Calculated properties

C vacancy near the interface of a SiO2 layer on 4H-SiC(1-100), 4H-SiC side of interface 2, depth 5.6 Å, site with 4 Si neighbors | r2SCAN (remark: one site in one model; the same calculation in HSE06 missed its lab check) | defect effective U parameter centered on charge state +1: 0.26 eV | defect effective U parameter centered on charge state 0: 0.81 eV | defect effective U parameter centered on charge state -1: 0.15 eV